Q: What does PBEsol ΔSCF on r2SCAN+rVV10 geometries give for a surface Ga atom (bonded to 3 O, and to C of the adsorbate; 0.1 Å above the adsorbate-free surface's top heavy atom) beside reacted ZnEt2 (split into C2H5Zn (on Ga and O) and C2H5 (on Ga)) on bare β-Ga2O3(010) (coverage 0.73 per nm²) (remark: its lab check passed, but had no case like this; the surface is metastable, as it has a lower form; other products may be lower)?
A: The binding energy offset of the gallium 2p3/2 photoemission peak from the substrate's own peak is -0.37 eV.

Task: estimate the HSE06-D3(BJ)//r2SCAN+rVV10 result for a neutral S atom on Si's site in clean Si(001)-2×1, with its top layer of As (2.36 nm² cell) (remark: r2SCAN+rVV10 missed its lab check; includes a rearrangement of the surface; may include the trapping of the dopant's carrier).
Answer: segregation energy from layer 9 to layer 2, negative if favorable -0.60 eV, E_seg, 9th → 3rd layer, between dimer rows (negative if favorable) -0.16 eV and E(layer 3, under a dimer row) − E(layer 9) -0.30 eV

Q: What does HSE06 ΔSCF on r2SCAN+rVV10 geometries give for a surface N atom (bonded to 3 H and Si; donating an H bond to Cl, donating an H bond to N; level with the adsorbate-free surface's top heavy atom) beside reacted HCl (split into Cl (with no bond to the surface) and H (on N)) on α-cristobalite SiO2(101) surface with 4.9 NH2 groups per nm² (coverage 0.61 per nm²) (remark: its lab check passed, but had no case like this; one of several forms of this termination; the surface is metastable, as it has a lower form; other products may be lower)?
A: The N 1s binding energy (referenced to the vacuum level of the adsorbate-free surface, calibrated to one measured line) is 405.20 eV.

Task: estimate the HSE06 on r2SCAN geometries result for a Zn atom (bonded to 4 O; 3.40 Å from the defect) at an O vacancy with one H 3.4 Å away (charge -1; as H on metal; the missing O was bonded to 1 Ga and 3 Zn; the metals nearest to the vacant site are Zn at 1.5 Å, Ga at 1.6 Å, Zn at 2.8 Å, Zn at 3.3 Å and Zn at 3.4 Å) in amorphous 1:1:2 indium-gallium-zinc oxide (remark: such values missed their lab check; a learned potential made the glass; metals trap two of the electrons, and in HSE06 such forms are almost never as stable as charge +1).
Answer: ⁶⁷Zn quadrupole coupling C_Q (eQV_zz/h) 34.7 MHz

Q: What does r2SCAN+rVV10 give for the band of the twist of CH2 bonded to C and three Ru (one mode per cell) at the reacting site before the step ZnEt* → Zn* + Et* (earlier: ZnEt2 dissociates at its bond to Et) on bare Ru(0001) surface (1.0 nm² cell) (remark: not checked against measurements)?
A: The infrared band strength per cell for out-of-plane polarisation is 0.0 km/mol.

Task: estimate the r2SCAN on r2SCAN+rVV10 geometries result for a surface Si atom (bonded to H and 2 Si, and to C of the adsorbate; 1.4 Å below the adsorbate-free surface's top heavy atom) beside reacted NiCp2 (inserted into a surface Si-Si bond) on Si(100)-2×1 surface saturated with H–Si–Si–OH dimers, all oriented the same way within a row (coverage 0.85 per nm²) (remark: the surface is metastable, as it has a lower form; other products may be lower).
Answer: Bader effective charge of silicon in the ground state 1.30 e and Bader charge on Si in the core-hole state, including the charge of the hole -0.06 e

Q: What does G0W0@ωB97X-D3(BJ)//ωB97X-D3(BJ) give for gaseous MoO2Cl2(OH2) (name: aquadichlorodioxomolybdenum) (remark: not checked against measurements)?
A: The binding energy of occupied level 13 counted down from the HOMO, degenerate levels counted once is 20.6 eV, the binding energy of occupied level 14 counted down from the HOMO, degenerate levels counted once is 25.1 eV, the binding energy of occupied level 15 counted down from the HOMO, degenerate levels counted once is 28.7 eV and the binding energy of occupied level 16 counted down from the HOMO, degenerate levels counted once is 34.1 eV.

Task: estimate the PBE0-D3(BJ)//ωB97X-D3(BJ) result for the gas-phase dissociation NbF4(OtBu) → NbF4 + OtBu (remark: not checked against measurements).
Answer: bond dissociation energy at 0 K 3.97 eV

Task: estimate the r2SCAN molecular dynamics result for the recoil ejection of H2S from the surface of zinc-blende ZnS(110), with one H2S for each top Zn, a third of them split into SH and H (kick along the outward normal to the group H2S as a whole, which has 1 S-Zn bond to the surface and whose S lies 0.76 Å below the highest atom, 1.22 nm² cell at 0 K, one trajectory after a recoil of 0.8605 eV).
Answer: height gain of the H2S after 24.99 fs 0.530 Å, height gain of the H2S after 53.59 fs 1.02 Å, height gain of the H2S after 90.99 fs 1.52 Å, height gain of the H2S after 137.19 fs 2 Å and height gain of the H2S after 194.39 fs 2.5 Å

Task: estimate the HSE06 ΔSCF on r2SCAN+rVV10 geometries result for a surface Hf atom (bonded to 4 F and 4 O; 2.2 Å below the adsorbate-free surface's top heavy atom; one of 2 alike) beside reacted SF4 (split into F3S (with no bond to the surface) and F (on Hf)) on fluorinated (-111) facet of m-HfO2 (θ_F = 18.3 nm⁻²) (coverage 0.76 per nm²) (remark: its lab check passed, but had no case like this; the surface is metastable, as it has a lower form; its calibration, in a metal, may not carry over; other products may be lower; less sure for a transition metal in a compound).
Answer: Hf 4f7/2 binding energy (referenced to the vacuum level of the adsorbate-free surface, calibrated to one measured line) 24.90 eV

Task: estimate the TASK result for interstitial O near the interface of Al2O3 on cation-terminated In0.5Ga0.5As(001) (0.7 Å into the In0.5Ga0.5As from interface 2, the lower cation-terminated (001) face of In0.5Ga0.5As against Al2O3, bonded to 1 As + 1 In at charge +2, bonded to 1 Al + 1 Ga + 1 In at charge -2) (remark: one site in one model; a metastable level in HSE06; includes a wider rearrangement of the stack; the defect moves or rebonds away from this site; not converged with the cell's size; its depth differs with its charge; the same calculation in HSE06 missed its lab check).
Answer: Fermi level position above the In0.5Ga0.5As VBM where the stable charge state changes between 0 and -1 0.70 eV

Q: What does r2SCAN ΔSCF give for a Zn atom (with a share of the trapped electrons; neighbours O at 1.96, 2.06 and 2.20 Å; nearest metal Zn at 2.42 Å; 2.44 Å from the defect) at interstitial H (charge -1; as a hydroxyl; nearest metals Zn at 2.3 Å, Zn at 2.3 Å, Zn at 2.4 Å, Zn at 2.6 Å and Zn at 2.9 Å) in amorphous Ga-Zn oxide (Ga:Zn = 1:5) (remark: not checked against measurements; a learned potential made the glass; it may ionize in a larger cell; metals trap two of the electrons, and in HSE06 such forms are almost never as stable as charge +1; includes a lasting rearrangement of the glass; without the cell's charged background, about 0.2 eV higher per unit of positive charge)?
A: The Zn 2p core-level binding energy shift relative to the Zn average in the defect-free film is -0.59 eV.

Task: estimate the r²SCAN result for Ga-site Sc at an a-type TED in GaN (space group P63mc, hexagonal) (Burgers vector 1/3⟨11-20⟩, line along [0001], glide plane (1-100), core structure: 8 ring, one defect per 10.4 Å of line).
Answer: shortest bond length of Sc at the dislocation core in the 0 charge state 2.06 Å, Loewdin partial charge of the scandium atom at the dislocation core, for overall defect charge 0 1.31 e, distance of the lowest-energy site from the dislocation core centre, charge state 0 2.2 Å and excess Voronoi volume, in the undecorated dislocation core, of the lowest-energy site for defect charge 0 10.7 %

Task: estimate the HSE06 on r2SCAN+rVV10 geometries result for Pca2₁ Hf0.5Zr0.5O2 with 12.5% Al on cation sites, compensated by vacancies on 3.12% of O sites (clamped to the polar phase's (001) plane at 0% biaxial strain, in its own lowest orientation, one quasi-random Hf14Zr14Al4O62 cell) (remark: not checked against measurements; a more distorted form of the stress-free polar phase is lower; the best-oriented polar phase is strongly distorted).
Answer: highest occupied state relative to that of the polar Pca2_1 film (anion alignment) 0.00 eV and lowest unoccupied level relative to that of the polar Pca21 film, aligned at the anions 0.00 eV

Task: estimate the HISS result for a Ga vacancy with added 2 H near the interface of SiO2 on the polar faces of GaN (3.3 Å into the GaN from interface 1, the Ga face, (0001), of GaN against SiO2) (remark: one site in one model; not checked against measurements).
Answer: passivation energy gain relative to 2 free H atoms (positive = bound), for charge 0 both with and without the added atoms 9.55 eV, passivation energy gain relative to 2 free H atoms (positive = bound), for charge -1 both with and without the added atoms 9.80 eV, E_bind (positive = bound) referenced to 2 H atoms in vacuum, EF = (E_VBM + E_CBM)/2 of GaN 9.80 eV and energy to remove 2 H atoms to the free-atom limit, Fermi level at the bottom of the GaN conduction band 6.51 eV

Q: What does r2SCAN with HSE06 band edges give for an Ir substitutional on Nb (Ir_Nb) in B-Nb2O5 (space group C2/c, monoclinic) (remark: such peaks were too low in GaN)?
A: The PL peak position for radiative electron capture by the +1 charge state is 1.53 eV.

Task: estimate the RPBE//r2SCAN+rVV10 result for the etch step *Al + *OH + HCl(g) → *Al-Cl + H2O(g) (HCl turning OH into H2O) on AlN(0001) face with θ_OH = 3/4 and θ_H2O = 1/4 on the topmost Al sites (1.00 nm² cell) (remark: not checked against measurements; a higher saddle may lie on the way; other bonds change too; the polar slab has an unscreened field; the saddle covers only a later part of the step; the saddle may be that of another motion; the surface is metastable, as it has a lower form).
Answer: forward barrier from the starting geometry of the path 0.59 eV and ΔE‡ measured from the separated reactants 0.28 eV

Task: estimate the PBEsol on r2SCAN geometries result for an extra Sn atom in amorphous Ni50Zr50 (relaxed from the largest voids, mean over sites) (remark: not checked against measurements; a learned potential made the glass; some hops end in hardly any well).
Answer: solution energy at the saddle point of the lowest-barrier hop, relative to bulk Sn 0.68 eV

Q: What does CCSD(T)//ωB97X-D3(BJ) give for the gas-phase ion-pair formation e⁻ + GeMe3(OMe) → GeMe2(OMe)⁺ + CH3⁻ + e⁻ (remark: not checked against measurements)?
A: The thermodynamic threshold energy at 0 K is 9.72 eV.

Task: estimate the transition-state theory on r2SCAN+rVV10 with PBEsol's prefactor result for a single Al adatom on Al(111) with Mn in a quarter of its top layer (remark: not checked against measurements; the adatom is metastable, as it's lower once it enters or rearranges the surface; the adatom is partly embedded, or the surface buckles under it; the added element's arrangement is assumed; the prefactor is assumed, and may be tenfold off).
Answer: exchange frequency per pathway with a surface atom at 25 °C 200000 s⁻¹, exchange frequency per pathway with a surface atom at 100 °C 7.1e+06 s⁻¹, exchange frequency per pathway with a surface atom at 250 °C 4.2e+08 s⁻¹ and exchange frequency per pathway with a surface atom at 400 °C 4e+09 s⁻¹

Q: What does transition-state theory with Eckart tunneling on CCSD(T)//ωB97X-D3(BJ) give for the gas-phase protolysis GeCl3NH2 + NH3 → GeCl2(NH2)2 + HCl (remark: the same calculation in ωB97M-V missed its lab check on rates; its basis overbinds saddles with such heavy atoms, so the barrier is probably too low)?
A: The log10 of the bimolecular rate constant in cm³/(molecule·s) at 100 °C (high-pressure limit) is -19.6, the log10 of the bimolecular rate constant in cm³/(molecule·s) at 200 °C (high-pressure limit) is -18.5, the log10 of the bimolecular rate constant in cm³/(molecule·s) at 300 °C (high-pressure limit) is -17.7 and the log10 of the bimolecular rate constant in cm³/(molecule·s) at 400 °C (high-pressure limit) is -17.1.

Task: estimate the HSE06//r2SCAN+rVV10 result for atomic Na on a single ZrS2 sheet (1T polytype, isolated adatom) (remark: the same calculation in r2SCAN+rVV10 missed its lab check on barriers; the program warned about an electronic state; may depend on the cell and k-mesh).
Answer: hopping barrier along the easiest diffusion direction 0.135 eV

Q: What does r2SCAN+rVV10 on r2SCAN geometries give for an extra Sn atom in amorphous La2O3 (Fermi level at mid-gap) (remark: not checked against measurements; a learned potential made the glass)?
A: The lowest-energy charge state is 2 e.

Task: estimate the LDA result for Pca2₁ HfO2 with 6.25% Tb on cation sites, compensated by vacancies on 1.56% of O sites (stress-free, one quasi-random Hf30Tb2O63 cell) (remark: not checked against measurements).
Answer: isotropic aggregate bulk modulus, (KV + KR)/2 228 GPa and modulus of rigidity (Hill average) 110 GPa

Task: estimate the ωB97M-V//ωB97X-D3(BJ) result for the gas-phase dissociative electron attachment e⁻ + Co(C2Me2)(CO)2(NO) → Co(CO)2(NO)⁻ + MeC≡CMe (C2Me2: 2-butyne) (remark: not checked against measurements; spin-contaminated).
Answer: thermodynamic threshold energy at 0 K -0.73 eV

Task: estimate the LAK with a full core hole on r2SCAN geometries result for an O atom (neighbours Zn at 1.96 Å (which has 4 O), Zn at 2.04 Å (4 O), Zn at 2.05 Å (4 O), In at 2.14 Å (5 O); 2.43 Å from the defect) at an O vacancy (charge +2; the missing O was bonded to 1 In and 3 Zn; nearest metals Zn at 1.8 Å, Zn at 2.0 Å, Zn at 2.2 Å, In at 2.4 Å and Ga at 3.5 Å) in amorphous In-Ga-Zn oxide (In:Ga:Zn = 1:1:4) (1 eV broadening, energy scale calibrated to ZnO's measured peak) (remark: such values missed their lab check; a learned potential made the glass).
Answer: O K-edge absorption onset at a cross section of 0.25 Mb 531.77 eV, E_centroid (O K-edge XAS, 528–548 eV) 538.44 eV, O K-edge NEXAFS peak position (1st of 2) 534.8 eV and O K-edge absorption peak energy (2nd of 2 peaks) 542.7 eV

Task: estimate the rev-vdW-DF2 result for the band of the skeletal bend at CH bonded to two C and Ir (mixed with the bend of CH bonded to two C and Ir; skeletal bend at Ir bonded to two C and 9 Ir; the highest in wavenumber of 4 such; 2 modes per cell) at the reacting site after the step RuCp2 → Ru(C5H5)* + C5H5* on bare Ir(111) surface (1.0 nm² cell) (remark: such values missed their lab check in r2SCAN+rVV10; the product may have lower forms).
Answer: intensity-weighted mean harmonic frequency 751 cm-1

Task: estimate the rev-vdW-DF2//r2SCAN+rVV10 result for the etch step H2O2(g) → H2O (near the surface, with no covalent bond to it) + O (on the site's own Ge and its neighbour Si), with the surface's Ge-Si (the named bond) parted (the first reaction of H2O2 near the Ge-Si dimer bond of (*Si)2(*SiH)GeH) on Si0.5Ge0.5(100)-(2×1), with one H on each dimer atom (near the site: one Si atom starts bonded to H at 1.49, Ge at 2.38, Ge at 2.39, Ge at 2.44 Å, 1.22 nm² cell) (remark: not checked against measurements; one random arrangement of the alloy).
Answer: adsorption energy before reaction (negative if bound) -0.22 eV and reaction energy relative to the separated reactants -4.46 eV

Q: What does r²SCAN give for Zn-Ti co-doped wurtzite GaN with 8.33% Zn and 8.33% Ti on the cation sites ((0001) film at 0% biaxial strain, one quasi-random Ga40Zn4Ti4N48 cell, lowest unconstrained path found for polarization reversal in 48 formula units) (remark: not checked against measurements)?
A: The energy barrier for polarization reversal is 99.9 meV per formula unit.

Task: estimate the rev-vdW-DF2 result for the reaction Pt(CH3)3(Cp)* + O* → Pt(CH2)(CH3)2(Cp)* + OH* on Pt(111) (remark: this method missed its lab check).
Answer: reaction barrier referenced to the separately adsorbed reactants 1.30 eV

Task: estimate the PBEsol on rescaled r2SCAN geometries result for a free-standing 2.99 nm thick (111) film of HfN (space group Fm-3m) (23 atomic layers, both faces Hf-terminated, 300 K, current along [1-21]) (remark: not checked against measurements; a slightly lower magnetic state may exist).
Answer: ballistic conductance normalised to width 29.1 G₀/nm, ballistic conductance per unit cross-sectional area 0.756 ×10¹⁵ S/m², ballistic conductance per area normalized to the bulk value 0.644 and (σ/τ)/(σ/τ)_bulk at equal constant τ 0.352

Q: What does PBEsol on r2SCAN geometries give for an In substitutional on Ru (In_Ru) in RuSi (space group Pm-3m, cubic) (remark: not checked against measurements; may not be converged with the cell's size)?
A: The solution energy of In relative to bulk In and bulk Ru is 5.23 eV.